crystal & symmetry & case & method & remark & result \\
\hline
Ru9Zn7Sb8 & Fm-3m & r2SCAN structure & r2SCAN + Boltzmann transport with a constant mean free path & this method missed its lab check; the mean Hall coefficient's sign depends on the scattering that is assumed; the bands' parts of the mean Hall coefficient nearly cancel, so unequal scattering could change even its sign & ordinary R$_{H}$ (295 K, B → 0) 3.01 ×10⁻¹⁰ m³/C \\
Hf2Cd & I4/mmm & r2SCAN structure & r2SCAN + SOC + Boltzmann transport with a constant mean free path & the same calculation in r2SCAN missed its lab check; a component's sign depends on the scattering that is assumed & initial slope dρ_H/dB of the ordinary Hall resistivity for B ∥ a at 295 K (negative if electron-like) 9.24 ×10⁻¹⁰ m³/C; R$_{H}$ (ordinary, B → 0, B ∥ c, T = 295 K, negative if electron-like) -3.07 ×10⁻¹⁰ m³/C; orientation-averaged normal Hall coefficient at 295 K (low field, negative for n-type conduction) 5.13 ×10⁻¹⁰ m³/C \\
calcium diantimonide & P2$_{1}$/m & r2SCAN structure, axes b < a < c & r2SCAN + SOC + Boltzmann transport with a constant relaxation time & the same calculation in r2SCAN missed its lab check on Hall coefficients for a constant mean free path; without dispersion, so weakly bound layers or chains may lie too far apart; a component's sign depends on the scattering that is assumed; so anisotropic that a polycrystal's value can lie far from the mean & orientation-averaged normal Hall coefficient at 295 K (low field, negative for n-type conduction) 24.3 ×10⁻¹⁰ m³/C \\
luberoite (Pt$_{5}$Se$_{4}$) & - & r2SCAN structure, axes b < a < c & LAK + Boltzmann transport with a constant relaxation time & the same calculation in r2SCAN missed its lab check on Hall coefficients for a constant mean free path & orientation-averaged normal Hall coefficient at 295 K (low field, negative for n-type conduction) 0.776 ×10⁻¹⁰ m³/C \\
B20 PdGa & - & r2SCAN structure & LAK + Boltzmann transport with a constant mean free path & the same calculation in r2SCAN missed its lab check & ordinary R$_{H}$ (295 K, B → 0) 5.78 ×10⁻¹⁰ m³/C \\
Zr3Rh5 & Cmcm & r2SCAN structure, axes b < c < a & r2SCAN + SOC + Boltzmann transport with a constant relaxation time & the same calculation in r2SCAN missed its lab check on Hall coefficients for a constant mean free path; a component's sign depends on the scattering that is assumed & initial slope dρ_H/dB of the ordinary Hall resistivity for B ∥ a at 295 K (negative if electron-like) 4.82 ×10⁻¹⁰ m³/C; 295 K ordinary Hall coeff. (low field, B along b, − for electrons, + for holes) 2.03 ×10⁻¹⁰ m³/C; R$_{H}$ (ordinary, B → 0, B ∥ c, T = 295 K, negative if electron-like) 3.14 ×10⁻¹⁰ m³/C; orientation-averaged normal Hall coefficient at 295 K (low field, negative for n-type conduction) 3.33 ×10⁻¹⁰ m³/C \\
InTaSe$_{2}$ & P$\bar{6}$m2 & r2SCAN structure & r2SCAN + Boltzmann transport with a constant mean free path & this method missed its lab check; the lattice has imaginary phonons at 295 K in one or more functionals; a component's sign depends on the scattering that is assumed & initial slope dρ_H/dB of the ordinary Hall resistivity for B ∥ a at 295 K (negative if electron-like) 7.23 ×10⁻¹⁰ m³/C; R$_{H}$ (ordinary, B → 0, B ∥ c, T = 295 K, negative if electron-like) 1.03 ×10⁻¹⁰ m³/C; orientation-averaged normal Hall coefficient at 295 K (low field, negative for n-type conduction) 5.16 ×10⁻¹⁰ m³/C \\
C49 zirconium disilicide & - & r2SCAN structure, axes c < a < b & PBEsol + Boltzmann transport with a constant mean free path & the same calculation in r2SCAN missed its lab check; a component's sign depends on the scattering that is assumed; so anisotropic that a polycrystal's value can lie far from the mean & initial slope dρ_H/dB of the ordinary Hall resistivity for B ∥ a at 295 K (negative if electron-like) -17.5 ×10⁻¹⁰ m³/C; 295 K ordinary Hall coeff. (low field, B along b, − for electrons, + for holes) -5.41 ×10⁻¹⁰ m³/C; R$_{H}$ (ordinary, B → 0, B ∥ c, T = 295 K, negative if electron-like) -18.7 ×10⁻¹⁰ m³/C; orientation-averaged normal Hall coefficient at 295 K (low field, negative for n-type conduction) -13.9 ×10⁻¹⁰ m³/C \\